First-principles data

Nb$_2$WCo$_4$Pt (Pmmm); TM (remark: doubtful: it includes the strain energy of another functional's geometry); formation energy -0.12 eV atom⁻¹
Hf2TiNiSi4 (Pmm2); MS2 (remark: doubtful: it includes the strain energy of another functional's geometry); formation energy -0.33 eV atom⁻¹
Hf$_3$ZrIn$_2$C$_2$ (P$\bar{6}$m2); DFT-PBEsol; formation energy -0.79 eV atom⁻¹
InMn$_4$NiSe$_8$ (F$\bar{4}$3m); optB88-vdW (remark: doubtful: it includes the strain energy of another functional's geometry); formation energy -0.40 eV atom⁻¹
Zr$_4$PbC$_2$Se (P$\bar{6}$m2); r2SCAN+rVV10; formation energy -1.15 eV atom⁻¹
Pt$_7$Sn (Fm$\bar{3}$m); PET-OMat-S (machine-learned potential); formation energy -0.19 eV atom⁻¹
UAsTe (P4/nmm); DFT-r2SCAN; formation energy -1.02 eV atom⁻¹
Zr2FeSi2 (C2/m); DFT (LDA) (remark: doubtful: it includes the strain energy of another functional's geometry); formation energy -0.94 eV atom⁻¹
TaTiMo$_5$Pd (Immm); DFT-HSE06 (remark: doubtful: it includes the strain energy of another functional's geometry); formation energy 0.03 eV atom⁻¹
SrLaAgSe$_3$ (C2/m); PET-OMAD-S (machine-learned potential); formation energy -1.48 eV atom⁻¹
Na$_2$ScSbSe$_4$ (P2/m); rMS-RPBEl; formation energy -1.10 eV atom⁻¹
NiHgF$_6$ (R$\bar{3}$); DFT-r2SCAN; formation energy -1.67 eV atom⁻¹
Sn$_6$Ge$_7$C$_3$ (Pm); GAM (remark: doubtful: it includes the strain energy of another functional's geometry); formation energy 0.49 eV atom⁻¹
Mn4Fe7RhSi4 (P-43m); MS-PBEl (remark: doubtful: it includes the strain energy of another functional's geometry); formation energy -0.36 eV atom⁻¹
CaSnCl6 (P312); WC; formation energy -1.50 eV atom⁻¹
Ba3ScBi2O9 (P-3m1); DFT-r2SCAN; formation energy -2.46 eV atom⁻¹
Ba$_2$La$_2$ZnW$_2$O$_{12}$ (R$\bar{3}$); DFT-HSE06; formation energy -2.81 eV atom⁻¹
In2Ga2PSb3 (P4mm); PET-OMAD-S (machine-learned potential); formation energy 0.08 eV atom⁻¹
InBiSe$_2$ (R3m), R3m ordering, 55% unlike pairs; DFT-r2SCAN; formation energy -0.38 eV atom⁻¹
Mn$_2$Ir (C2/m); PET-OMat-S (machine-learned potential); formation energy -0.15 eV atom⁻¹
Sn$_4$SiCGe$_4$ (P1); PET-OMAD-S (machine-learned potential); formation energy 0.20 eV atom⁻¹
Pt2NiAl3 (P-4m2); DFT-HSE06 (remark: doubtful: it includes the strain energy of another functional's geometry); formation energy -0.73 eV atom⁻¹
Pb$_4$ZnS$_4$Te (I4/m); DFT-r2SCAN; formation energy -0.56 eV atom⁻¹
Ca$_2$HfO$_4$ (I4/mmm); DFT-PBEsol; formation energy -3.25 eV atom⁻¹
C10H8I2N2Pd (C2/c); DFT-HSE06 (remark: doubtful: it includes the strain energy of another functional's geometry); formation energy -0.09 eV atom⁻¹
TaO2 (R-3m); BEEF-vdW (remark: doubtful: it relaxed to a cell whose proportions differ from the given one's by over 8%); formation energy -2.29 eV atom⁻¹
MgMn$_2$O$_3$ (C2/m); DFT-r2SCAN; formation energy -2.26 eV atom⁻¹
Pd$_6$Mn$_5$Fe (C2/m); DFT-HSE06 (remark: not the ground state); formation energy -0.51 eV atom⁻¹
La$_3$RuSi (Pm$\bar{3}$m); DFT-PBEsol; formation energy -0.14 eV atom⁻¹
Hf$_2$FeSi (Cmcm); DFT-r2SCAN; formation energy -0.51 eV atom⁻¹
AgAlGeSe$_4$ (I$\bar{4}$); DFT (LDA); formation energy -0.42 eV atom⁻¹
MnCo2PdNi4 (Pmmm); DFT-r2SCAN (remark: doubtful: it includes the strain energy of another functional's geometry); formation energy -0.03 eV atom⁻¹